Calculated properties

Within DFT-LDA, ZrRu<sub>2</sub>Be (space group Fm-3m) is found to have a magnetization M of 0.00 μB per atom.
Within GGA-PBEsol, ScTiIr<sub>5</sub>P<sub>2</sub> (space group P4/mmm) is found to have a magnetization M of 0.00 μB per atom.
TlTaF<sub>6</sub> (space group R-3) was studied in HSE, where its magnetization M equals 0.00 μB per atom.
cubic ReO<sub>3</sub> (space group Pm-3m) was studied in r²SCAN, where its magnetization M equals 0.00 μB per atom.